Relaxed structures from a DFT study of interstitial H near the interface of amorphous Al2O3 on amorphous Si3N4

They can include metastable forms and reference structures, such as a clean host or a free molecule. Learned potentials proposed many of the starting structures, and made any amorphous part.

A periodic cell (Al52HN72O78Si54, charge -1), relaxed in r2SCAN:
257
Lattice="11 0 0 0 11 0 0 0 22.616" pbc="T T T"
Al 8.715 5.501 0.055
Si 0.853 6.21 0.123
Si 5.838 1.169 0.225
N 6.615 2.7 0.2
O 0.118 4.739 0.177
N 4.53 4.853 0.286
N 10.736 1.92 0.406
O 10.942 7.513 0.459
N 0.122 10.222 0.459
Si 10.082 8.896 0.744
N 2.28 3.233 0.767
Si 6.001 4.2 0.783
Al 1.988 9.898 0.753
H 8.27 7.525 0.934
Al 8.816 2.34 0.958
O 8.609 0.54 1.083
Si 3.162 1.752 1.076
N 2.176 6.043 1.158
N 1.967 0.618 1.325
Si 3.139 4.628 1.284
Si 3.28 7.322 1.417
N 6.788 9.27 1.352
Si 0.3 0.646 1.523
N 6.089 0.69 1.836
N 8.961 5.675 1.857
N 2.458 8.685 2.026
Si 7.475 10.745 1.989
N 9.571 8.914 2.332
N 6.422 4.591 2.381
N 4.662 7.003 2.385
Si 8.625 7.34 2.409
Si 5.828 8.377 2.476
N 4.02 1.893 2.555
N 8.792 2.941 2.746
Si 8.149 4.531 2.765
Si 4.896 0.431 3.043
N 3.661 4.508 2.983
N 4.806 9.612 3.113
N 10.911 0.315 3.159
Si 5.113 5.468 3.18
N 7.056 7.453 3.193
Si 3.169 9.309 3.456
Si 9.691 10.088 3.583
N 8.082 10.752 3.637
Si 3.363 2.957 3.724
N 2.821 10.963 3.904
N 1.684 2.513 3.989
Si 1.309 0.847 4.074
N 9.218 7.068 4.069
N 0.365 4.938 4.171
Si 8.889 2.971 4.483
N 8.447 4.781 4.532
N 5.609 0.717 4.558
Si 7.323 6.509 4.609
Si 10.062 5.728 4.7
N 5.752 5.682 4.775
Si 7.211 0.397 4.979
Si 0.716 3.57 4.997
N 2.744 8.803 5.114
N 10.036 9.453 5.16
N 4.036 2.801 5.35
N 7.713 2.097 5.353
N 10.281 2.724 5.526
Si 9.292 7.941 5.56
Si 2.711 10.502 5.593
N 1.15 0.235 5.702
Si 4.897 1.396 5.906
N 7.59 7.509 5.975
N 10.234 6.673 6.193
Si 5.243 5.544 6.395
N 7.189 10.305 6.367
Si 10.87 10.385 6.356
N 1.518 3.729 6.529
Si 2.953 7.832 6.472
N 3.809 0.287 6.621
Si 3.19 3.455 6.698
N 4.636 7.254 6.71
Si 7.198 2.889 6.819
N 3.822 4.968 7.05
N 9.742 0.472 7.073
Si 7.168 8.668 7.096
N 6.034 1.653 7.211
Si 10.055 2.133 7.192
N 1.845 6.727 7.226
N 6.304 4.377 7.261
Si 0.157 6.497 7.553
N 0.445 9.408 7.633
Si 8.353 10.684 7.565
N 8.755 8.991 7.723
N 8.641 2.862 7.84
N 3.186 8.978 7.839
N 3.497 2.528 8.133
Si 0.888 3.916 8.142
Si 3.528 0.833 8.22
Si 2.942 5.836 8.236
Si 4.555 7.997 8.236
N 0.269 2.369 8.49
N 10.698 5.06 8.467
N 6.174 8.428 8.577
Si 10.152 8.85 8.627
Si 1.826 9.641 8.634
N 2.054 0.31 8.832
Si 6.264 1.125 8.842
Si 6.051 4.072 9.033
N 10.676 7.354 8.963
N 7.614 0.057 9.072
N 2.16 4.599 9.076
N 4.769 0.479 9.382
N 3.825 6.881 9.393
Si 8.303 3.247 9.49
N 6.711 2.56 9.596
Si 3.272 3.43 9.6
N 7.521 4.822 9.587
Si 1.198 1.527 9.69
Si 10.596 6.026 9.948
N 4.68 4.306 10.013
N 9.929 9.779 9.991
Si 6.197 8.442 10.306
N 1.616 9.137 10.273
Si 8.397 10.329 10.443
N 2.348 2.448 10.64
Al 3.077 8.11 10.704
N 9.364 3.078 10.832
Si 7.68 5.748 10.909
O 9.233 6.19 10.938
O 6.304 6.749 10.859
N 4.709 9.103 10.874
Si 4.592 10.847 10.947
N 0.289 0.827 10.985
Al 4.581 5.803 11.049
Si 0.316 10.036 10.965
O 0.735 5.926 11.066
N 7.488 9.047 11.21
Si 9.859 1.601 11.568
N 8.671 0.435 11.679
O 3.267 0.1 11.944
O 3.446 6.899 11.96
N 5.692 0.443 12.118
Al 2.672 1.758 12.313
Al 9.241 4.01 12.436
O 0.014 9.579 12.441
O 7.681 4.983 12.451
O 4.988 5.171 12.812
Al 0.958 5.816 12.768
Al 7.364 0.307 12.887
Al 7.321 8.464 12.987
O 4.005 2.777 13.076
O 9.85 2.328 13.188
O 2.009 4.455 13.34
O 10.583 4.722 13.263
Al 5.366 1.768 13.426
Al 4.743 10.248 13.389
O 6.177 7.248 13.492
Al 4.317 7.268 13.486
O 1.454 1.704 13.702
O 1.151 7.205 13.72
Al 9.957 9.727 13.728
Al 6.516 5.496 13.834
O 8.899 8.272 13.811
O 7.101 1.784 13.916
Al 0.651 3.363 13.892
Al 3.698 4.413 13.935
O 3.937 8.872 13.934
O 6.63 9.855 13.891
O 8.758 10.909 14.258
O 4.491 0.603 14.475
Al 8.816 1.708 14.834
O 3.833 6.175 14.785
O 0.299 9.876 14.901
Al 0.908 8.212 15.036
Al 1.018 0.549 15.053
O 7.896 5.979 15.077
O 6.001 4.296 15.171
Al 8.849 7.423 15.411
O 8.764 3.41 15.461
Al 7.487 10.266 15.561
O 10.515 1.265 15.707
O 0.604 3.533 15.662
O 3.422 3.693 15.653
O 10.553 7.429 15.978
O 2.361 0.149 16.107
Al 4.284 0.282 16.198
Al 7.534 4.592 16.208
Al 3.109 6.768 16.246
O 2.23 8.299 16.2
O 8.118 8.77 16.335
O 8.186 0.876 16.437
O 6.049 10.715 16.422
Al 4.985 3.493 16.507
Al 10.105 3.55 16.601
O 1.754 5.683 16.55
Al 1.999 3.937 16.677
O 4.909 1.789 16.876
O 9.798 5.166 17.209
Al 0.166 6.272 17.178
Al 6.638 1.331 17.292
Al 2.359 9.738 17.268
Al 9.931 0.813 17.358
O 6.855 3.218 17.384
O 6.814 5.696 17.557
O 4.007 10.141 17.596
O 4.159 6.824 17.652
O 9.626 2.507 17.959
O 9.604 10.181 18.03
O 4.556 4.166 18.1
Al 5.858 6.991 18.217
Al 8.227 8.959 18.22
O 0.509 0.817 18.343
O 1.504 3.446 18.304
O 6.364 8.626 18.281
O 1.377 9.29 18.608
Al 5.43 10.118 18.653
O 6.698 0.42 18.837
Al 6.306 4.372 18.768
O 0.879 6.452 18.768
O 8.967 7.434 18.861
Al 3.683 6.224 19.304
Al 0.003 10.301 19.276
Al 1.473 1.927 19.422
Al 9.222 3.199 19.502
O 7.904 4.508 19.644
Al 9.123 5.83 19.567
O 3.263 1.801 19.696
Al 4.029 3.374 19.669
O 10.334 4.553 19.737
O 5.406 6.15 19.817
Al 1.293 7.832 19.847
Al 1.108 4.833 19.895
O 2.956 4.798 19.991
O 3.112 7.728 19.996
O 8.006 9.486 20.01
O 5.71 3.437 20.203
O 4.522 10.181 20.171
Al 7.905 0.319 20.287
O 8.132 2.114 20.329
O 9.802 0.279 20.425
O 10.875 8.791 20.38
Al 9.21 8.258 20.636
O 1.397 0.53 20.701
O 1.01 3.148 20.882
Al 3.319 0.355 20.97
O 1.133 6.341 21.13
Al 7.248 3.419 21.229
O 9.053 6.528 21.211
Al 4.111 8.717 21.184
O 5.928 8.119 21.456
Al 10.922 0.493 21.709
O 6.742 0.11 21.765
Al 5.353 6.365 21.904
O 2.865 9.769 21.887
O 8.89 9.047 22.212
Al 7.046 9.297 22.192
O 8.799 3.742 22.264
O 6.853 5.312 22.288
N 4.186 1.216 22.408
O 3.929 7.468 22.501
Si 0.783 3.252 22.553

A periodic cell (Al52HN72O78Si54, charge -1), relaxed in r2SCAN:
257
Lattice="11 0 0 0 11 0 0 0 22.616" pbc="T T T"
O 0.167 4.699 0.138
Si 0.86 6.199 0.11
Si 5.855 1.092 0.216
N 6.546 2.663 0.206
N 10.756 1.919 0.391
N 2.443 3.144 0.384
N 0.131 10.226 0.438
N 4.438 4.876 0.468
O 10.946 7.505 0.453
Si 10.13 8.891 0.705
Al 2.018 9.884 0.734
Si 5.897 4.14 0.82
Si 3.203 1.728 0.981
Al 8.863 2.37 0.963
O 8.623 0.57 1.104
N 2.151 6.115 1.154
N 1.999 0.604 1.314
N 6.894 9.128 1.392
Si 0.338 0.654 1.501
Si 2.815 4.537 1.494
Si 3.277 7.316 1.463
N 8.763 6.03 1.675
N 6.099 0.585 1.819
Si 7.518 10.701 1.984
N 2.474 8.706 2.051
H 1.577 4.148 2.238
N 9.507 8.988 2.262
N 6.437 4.621 2.376
N 4.691 7.01 2.433
N 4.034 1.902 2.511
Si 8.663 7.485 2.629
Si 5.854 8.351 2.552
N 8.863 3.155 2.69
Si 8.144 4.724 2.673
Si 4.897 0.426 3.034
N 10.944 0.32 3.141
N 3.682 4.507 3.099
N 4.836 9.604 3.141
Si 5.099 5.443 3.179
N 7.104 7.488 3.364
Si 3.192 9.311 3.471
Si 9.717 10.134 3.583
N 8.109 10.783 3.636
Si 3.382 2.944 3.737
N 2.861 10.971 3.915
N 1.704 2.494 4.03
N 9.516 7.211 4.044
Si 1.34 0.842 4.073
N 0.389 4.943 4.194
Si 8.882 3.103 4.445
N 5.623 0.734 4.546
N 8.441 4.971 4.458
Si 10.156 5.82 4.714
Si 7.235 6.433 4.722
N 5.712 5.644 4.806
Si 7.228 0.441 4.964
Si 0.729 3.567 5.007
N 2.753 8.807 5.128
N 10.05 9.511 5.165
N 7.697 2.195 5.296
N 4.041 2.776 5.373
N 10.25 2.786 5.511
Si 9.349 7.978 5.576
Si 2.733 10.504 5.605
N 1.176 0.243 5.704
Si 4.912 1.385 5.91
N 7.651 7.478 6.001
N 10.254 6.696 6.234
N 7.215 10.315 6.341
Si 5.205 5.527 6.422
Si 10.888 10.42 6.367
N 1.511 3.718 6.547
Si 2.953 7.832 6.484
N 3.838 0.271 6.637
Si 3.184 3.435 6.707
N 4.634 7.242 6.717
Si 7.193 2.911 6.809
N 9.748 0.506 7.063
N 3.796 4.953 7.07
Si 7.195 8.671 7.085
N 6.066 1.647 7.199
Si 10.048 2.168 7.182
N 1.85 6.73 7.25
N 6.293 4.385 7.27
Si 0.169 6.504 7.587
N 0.453 9.426 7.637
Si 8.366 10.701 7.551
N 8.783 9.009 7.698
N 8.635 2.887 7.83
N 3.194 8.976 7.85
N 3.508 2.523 8.144
Si 3.541 0.83 8.23
Si 0.886 3.921 8.162
Si 4.565 7.996 8.24
Si 2.94 5.832 8.258
N 0.26 2.376 8.496
N 10.7 5.069 8.491
N 6.19 8.429 8.563
Si 10.164 8.862 8.63
Si 1.835 9.647 8.641
N 2.061 0.315 8.832
Si 6.277 1.127 8.839
Si 6.053 4.073 9.044
N 10.682 7.37 8.984
N 7.625 0.058 9.062
N 2.158 4.596 9.098
N 4.784 0.482 9.385
N 3.834 6.88 9.397
Si 8.308 3.256 9.488
N 6.718 2.561 9.595
Si 3.276 3.425 9.611
N 7.523 4.828 9.585
Si 1.197 1.529 9.692
N 4.682 4.306 10.017
Si 10.594 6.04 9.967
N 9.93 9.791 9.989
Si 6.205 8.446 10.298
N 1.619 9.144 10.278
Si 8.399 10.337 10.442
N 2.348 2.443 10.644
Al 3.082 8.117 10.704
N 9.367 3.083 10.831
Si 7.679 5.753 10.908
O 9.227 6.205 10.943
O 6.307 6.756 10.852
N 4.715 9.106 10.858
N 0.289 0.83 10.988
Si 0.315 10.04 10.969
Si 4.6 10.851 10.952
Al 4.581 5.806 11.051
O 0.736 5.935 11.077
N 7.488 9.055 11.205
Si 9.859 1.606 11.57
N 8.667 0.444 11.678
O 3.27 0.098 11.944
O 3.447 6.907 11.956
N 5.692 0.448 12.126
Al 2.666 1.754 12.32
Al 9.235 4.011 12.438
O 7.673 4.978 12.439
O 0.002 9.579 12.441
O 4.985 5.165 12.794
Al 0.954 5.814 12.777
Al 7.365 0.316 12.893
Al 7.309 8.47 12.984
O 4.001 2.776 13.066
O 9.849 2.333 13.188
O 1.999 4.447 13.339
O 10.573 4.728 13.264
Al 5.365 1.779 13.433
Al 4.742 10.261 13.4
O 6.167 7.249 13.482
Al 4.31 7.278 13.481
O 1.445 1.699 13.708
O 1.156 7.21 13.715
Al 9.941 9.731 13.726
Al 6.505 5.492 13.82
O 8.888 8.273 13.8
O 7.101 1.793 13.919
Al 0.635 3.361 13.895
Al 3.696 4.409 13.927
O 3.934 8.881 13.933
O 6.622 9.859 13.894
O 8.747 10.915 14.257
O 4.489 0.615 14.484
O 3.819 6.171 14.758
Al 8.81 1.709 14.851
O 0.279 9.878 14.9
O 7.894 5.961 15.043
Al 0.884 8.214 15.026
Al 1.004 0.548 15.062
O 5.981 4.279 15.14
Al 8.83 7.413 15.397
O 8.763 3.405 15.485
O 3.416 3.68 15.634
Al 7.473 10.269 15.567
O 10.5 1.26 15.717
O 0.577 3.536 15.661
O 10.535 7.415 15.957
O 2.349 0.139 16.108
Al 4.266 0.28 16.205
Al 7.507 4.572 16.184
Al 3.084 6.77 16.21
O 2.202 8.3 16.189
O 8.111 8.768 16.319
O 8.168 0.873 16.444
O 6.034 10.713 16.434
Al 4.974 3.48 16.511
O 1.739 5.678 16.524
Al 10.097 3.548 16.641
Al 1.995 3.932 16.654
O 4.879 1.778 16.901
O 9.786 5.173 17.247
Al 0.162 6.277 17.168
Al 6.62 1.339 17.312
Al 2.347 9.725 17.27
Al 9.913 0.801 17.368
O 6.802 3.226 17.371
O 6.834 5.696 17.485
O 4.15 6.841 17.587
O 3.995 10.127 17.594
O 9.604 2.489 17.986
O 9.587 10.17 18.044
O 4.497 4.172 18.081
Al 5.859 6.992 18.116
Al 8.222 8.952 18.215
O 0.496 0.784 18.324
O 1.488 3.42 18.262
O 6.374 8.622 18.259
O 1.391 9.266 18.626
Al 5.431 10.1 18.633
O 6.705 0.399 18.847
Al 6.251 4.444 18.785
O 0.875 6.442 18.753
O 8.981 7.435 18.808
Al 3.726 6.158 19.242
Al 0.01 10.278 19.288
Al 1.452 1.907 19.388
Al 9.095 5.797 19.438
Al 9.204 3.178 19.541
O 7.878 4.475 19.619
O 5.468 6.075 19.64
O 3.243 1.761 19.68
Al 3.991 3.344 19.659
O 10.308 4.55 19.721
Al 1.083 4.828 19.869
Al 1.312 7.8 19.858
O 2.93 4.776 19.973
O 3.147 7.646 19.986
O 8.001 9.441 20.046
O 5.67 3.411 20.18
O 4.538 10.121 20.16
Al 7.905 0.287 20.303
O 9.786 0.245 20.438
O 8.117 2.092 20.384
O 10.869 8.762 20.382
Al 9.211 8.201 20.606
O 1.379 0.487 20.666
O 0.912 3.09 20.781
Al 3.312 0.293 20.931
O 1.117 6.338 21.114
O 9.003 6.48 21.117
Al 7.169 3.399 21.236
Al 4.109 8.659 21.165
O 5.919 8.014 21.482
Al 10.927 0.5 21.692
O 6.782 0.027 21.793
O 2.811 9.701 21.822
Al 5.261 6.329 22.145
Al 7.039 9.204 22.187
O 8.758 3.746 22.297
O 6.769 5.244 22.257
O 8.858 8.826 22.27
N 4.226 1.048 22.388
Si 0.842 3.213 22.468
Al 8.618 5.498 22.543
O 3.93 7.519 22.569

A periodic cell (Al52HN72O78Si54, charge -1), relaxed in r2SCAN:
257
Lattice="11 0 0 0 11 0 0 0 22.616" pbc="T T T"
Si 5.893 1.106 0.219
N 6.641 2.67 0.21
N 4.521 4.812 0.249
Si 0.768 6.271 0.19
N 0.057 10.36 0.35
N 10.739 2.005 0.521
O 0.276 7.846 0.587
N 2.369 3.11 0.713
H 10.485 5.728 0.68
Si 10.141 8.991 0.692
Al 1.887 9.786 0.711
Si 5.989 4.166 0.751
Al 8.862 2.401 0.98
O 8.628 0.598 1.128
Si 3.219 1.638 1.064
Si 3.119 4.57 1.225
N 2.146 5.979 1.183
N 1.975 0.545 1.26
Si 3.253 7.272 1.425
N 6.911 9.097 1.402
Si 0.302 0.678 1.479
N 8.603 6.12 1.679
N 6.13 0.566 1.812
N 2.473 8.66 2.041
Si 7.56 10.687 1.993
N 9.447 9.084 2.239
N 6.382 4.634 2.346
N 4.661 6.982 2.405
Si 5.812 8.346 2.535
N 4.049 1.825 2.557
Si 8.562 7.582 2.603
N 8.814 3.218 2.692
Si 8.086 4.783 2.667
N 3.647 4.449 2.939
Si 4.954 0.395 3.031
N 10.928 0.335 3.132
N 4.804 9.605 3.122
Si 5.052 5.437 3.163
N 7.039 7.543 3.419
Si 3.154 9.314 3.451
Si 9.708 10.169 3.593
Si 3.359 2.914 3.698
N 8.101 10.809 3.663
N 2.784 10.954 3.905
N 1.667 2.519 3.962
N 9.491 7.268 3.985
Si 1.301 0.854 4.066
N 0.337 4.945 4.093
Si 8.836 3.15 4.437
N 8.392 5.027 4.449
N 5.614 0.721 4.56
Si 10.134 5.864 4.636
Si 7.181 6.455 4.735
N 5.655 5.636 4.793
Si 7.219 0.458 4.986
Si 0.692 3.594 4.955
N 2.733 8.818 5.127
N 10.04 9.532 5.173
N 7.66 2.231 5.295
N 4.01 2.796 5.34
N 10.215 2.826 5.492
Si 9.338 7.991 5.536
Si 2.69 10.519 5.592
N 1.143 0.292 5.715
Si 4.883 1.399 5.899
N 7.646 7.48 6.019
N 10.264 6.712 6.171
Si 5.171 5.542 6.423
N 7.197 10.329 6.358
Si 10.864 10.449 6.377
N 1.479 3.75 6.498
Si 2.939 7.857 6.487
N 3.801 0.292 6.623
Si 3.149 3.454 6.68
N 4.619 7.256 6.723
Si 7.16 2.934 6.81
N 9.715 0.533 7.06
N 3.76 4.969 7.055
Si 7.191 8.682 7.097
N 6.033 1.667 7.196
Si 10.018 2.196 7.165
N 1.83 6.755 7.241
N 6.262 4.408 7.271
Si 0.145 6.524 7.553
N 0.433 9.459 7.648
Si 8.344 10.719 7.566
N 8.762 9.035 7.726
N 8.606 2.912 7.825
N 3.18 8.995 7.858
N 3.47 2.543 8.122
Si 0.859 3.943 8.123
Si 3.515 0.85 8.22
Si 4.55 8.011 8.248
Si 2.913 5.854 8.251
N 0.241 2.398 8.467
N 10.671 5.088 8.454
N 6.176 8.439 8.572
Si 10.149 8.883 8.641
Si 1.819 9.667 8.648
N 2.041 0.336 8.835
Si 6.251 1.145 8.838
Si 6.024 4.094 9.045
N 10.659 7.38 8.958
N 7.602 0.081 9.074
N 2.124 4.614 9.073
N 4.757 0.508 9.384
N 3.81 6.892 9.399
Si 8.28 3.277 9.484
N 6.691 2.583 9.589
Si 3.242 3.446 9.594
N 7.491 4.848 9.591
Si 1.171 1.556 9.677
Si 10.575 6.05 9.941
N 4.648 4.323 10.012
N 9.912 9.79 10.017
Si 6.187 8.465 10.307
N 1.599 9.162 10.286
Si 8.379 10.353 10.452
N 2.318 2.471 10.633
Al 3.064 8.133 10.71
N 9.345 3.107 10.82
Si 7.659 5.776 10.912
O 9.212 6.215 10.928
O 6.285 6.774 10.864
N 4.693 9.126 10.853
N 0.261 0.86 10.971
Si 0.302 10.071 10.98
Si 4.577 10.871 10.954
Al 4.564 5.82 11.054
O 0.716 5.944 11.055
N 7.471 9.069 11.22
Si 9.836 1.631 11.565
N 8.645 0.473 11.675
O 3.248 0.131 11.935
O 3.434 6.92 11.963
N 5.681 0.455 12.129
Al 2.64 1.781 12.312
Al 9.222 4.038 12.423
O 7.664 5.01 12.451
O 0.016 9.663 12.474
O 4.978 5.181 12.807
Al 0.935 5.828 12.758
Al 7.359 0.331 12.902
Al 7.31 8.479 13.001
O 3.987 2.789 13.054
O 9.826 2.365 13.186
O 1.979 4.464 13.336
O 10.554 4.752 13.253
Al 5.354 1.794 13.427
Al 4.753 10.274 13.413
Al 4.3 7.287 13.492
O 6.164 7.26 13.506
O 1.427 1.725 13.715
O 1.115 7.226 13.697
Al 6.5 5.507 13.844
O 8.894 8.272 13.816
Al 9.944 9.734 13.757
O 7.094 1.819 13.917
Al 0.604 3.385 13.904
Al 3.678 4.42 13.916
O 3.932 8.896 13.921
O 6.62 9.871 13.906
O 8.742 10.926 14.256
O 4.507 0.631 14.495
O 3.796 6.178 14.767
Al 8.804 1.735 14.856
Al 0.889 8.192 15.047
O 0.264 9.858 14.951
Al 0.997 0.547 15.062
O 7.887 5.974 15.101
O 5.982 4.303 15.175
Al 8.843 7.42 15.424
O 8.764 3.43 15.536
O 3.432 3.692 15.614
Al 7.47 10.273 15.579
O 10.493 1.285 15.697
O 0.544 3.619 15.666
O 10.554 7.363 15.99
O 2.37 0.11 16.058
Al 4.261 0.282 16.215
Al 7.488 4.579 16.216
O 2.241 8.267 16.17
Al 3.117 6.741 16.258
O 8.103 8.768 16.325
O 8.159 0.88 16.434
Al 4.961 3.483 16.528
O 6.026 10.697 16.456
Al 2.013 3.874 16.646
Al 10.098 3.546 16.697
O 1.791 5.651 16.684
O 4.878 1.78 16.918
Al 2.338 9.715 17.242
Al 9.913 0.773 17.35
Al 6.618 1.316 17.325
Al 0.2 6.281 17.252
O 6.812 3.198 17.374
O 9.811 5.169 17.398
O 6.827 5.667 17.596
O 4.189 6.8 17.635
O 3.972 10.152 17.627
O 9.646 2.452 18.022
O 9.539 10.169 18.046
O 1.722 3.087 18.125
O 4.535 4.186 18.124
O 0.523 0.675 18.2
Al 8.213 8.94 18.231
Al 5.863 6.962 18.259
O 6.366 8.602 18.302
O 1.324 9.183 18.516
Al 5.428 10.094 18.655
Al 6.332 4.323 18.788
O 8.949 7.406 18.797
O 6.717 0.39 18.863
O 0.778 6.479 18.888
Al 1.555 1.713 19.264
Al 9.23 5.715 19.333
Al 3.649 6.146 19.256
Al 0.027 10.268 19.274
Al 9.356 3.075 19.643
O 7.981 4.41 19.616
Al 3.971 3.339 19.653
O 3.299 1.728 19.789
O 10.466 4.438 19.77
O 5.364 6.102 19.836
O 3.138 7.688 19.939
Al 1.307 7.924 19.87
O 2.814 4.76 19.98
O 8.014 9.431 20.09
O 5.69 3.411 20.2
O 4.561 10.092 20.191
Al 7.955 0.28 20.316
Al 1.028 5.154 20.268
O 1.471 0.144 20.449
O 9.836 0.302 20.389
O 8.151 2.078 20.439
O 10.827 8.809 20.353
Al 9.225 8.159 20.582
O 0.762 2.38 20.879
Al 3.349 0.233 20.966
O 9.126 6.424 21.049
Al 7.255 3.431 21.229
O 1.145 6.695 21.237
Al 4.111 8.628 21.187
Al 0.079 0.678 21.55
O 5.931 8.039 21.48
O 6.805 0.027 21.805
Al 5.327 6.295 21.86
O 2.887 9.674 21.918
O 0.781 4.587 22
O 6.846 5.237 22.199
Al 7.071 9.2 22.18
O 8.867 3.798 22.321
O 8.873 8.709 22.288
N 4.245 1.098 22.413
Si 0.921 3.05 22.428
Al 8.736 5.554 22.546
O 3.917 7.387 22.506
